Simulation summary

Within PBE+D3(BJ), InGaSeTe (space group R3m) is found to have a formation enthalpy of -0.39 eV atom⁻¹. Within revTPSS, CaSrNb2O6 (space group P4/mmm) (remark: doubtful: it includes the strain energy of another functional's geometry) is found to have a formation enthalpy of -2.80 eV atom⁻¹. Within DFT (PBEsol), V5CN4 (space group I4/m) (remark: doubtful: it includes the strain energy of another functional's geometry) is found to have a formation enthalpy of -1.05 eV atom⁻¹. Within MACE-MPA-0 (machine-learned potential), CoZnTe2 (space group P3m1) is found to have a formation enthalpy of -0.11 eV atom⁻¹.